Computed values

Sc-Zr compound Sc₃Zr in Cmmm, #65; r²SCAN+rVV10; density of states within about 0.2 eV of the Fermi level 1.657 states/eV per atom; mean Fermi velocity 2.017 10⁵ m/s
Rh-Cd compound Rh₅Cd in P4/mmm, #123; HSE06; bulk modulus 227 GPa
cesium lithium bismuth bromide (CsLi₂BiBr₆) in R3̄, #148, -1% biaxial strain in the (10-10) plane; PBEsol; energy relative to the unstrained cell 0.566 meV/atom; mean in-plane stress, positive in tension -0.258 GPa
ordered Sc₀.₅Ga₀.₅N in P2/m, #10, -2.4% biaxial strain in the (100) plane; PET-OMAD-S (machine-learned potential) (remark: without LO-TO splitting); top optical phonon 698 cm⁻¹
NaLuTe2 in R-3m; MS0; hole mass (harmonic mean over directions) 0.321 m_e
3R-AgInO₂, -1.2% uniaxial strain along [1-100]; HSEsol; theoretical band gap 1.62 eV [expt.: unstrained AgInO2 (R-3m): band gap = 2.0 eV]
Ti-Rh-Pt compound TiRhPt in Imm2, #44; r2SCAN; energy of formation -0.76 eV per atom
Li₅HBr₃F in Cm, #8; PBEsol; energy of formation -1.57 eV per atom